Simulation summary

HSE06 hybrid DFT gives magnesium incorporated on the aluminum sublattice complexed with a hydrogen interstitial in rhombohedral lanthanum aluminate (space group R-3c, no. 167) (ground-state structure at each charge state q) (remark: rough, as the host's stress is far from linear; not checked against measurements) a pressure dependence of the (+1/0) level above E_V, d(E_T − E_V)/dP of -7 meV/GPa and a pressure coefficient of E_C − ε(+1/0) of -2 meV/GPa.

HSE06 hybrid DFT gives S on O's site next to interstitial Na in alpha-quartz SiO2 (space group P3221) (in its lowest form at each charge) (remark: depends on the cell's size; not checked against measurements) a pressure dependence of the (0/-1) level above E_V, d(E_T − E_V)/dP of 20 meV/GPa and a pressure coefficient of E_C − ε(0/-1) of 85 meV/GPa.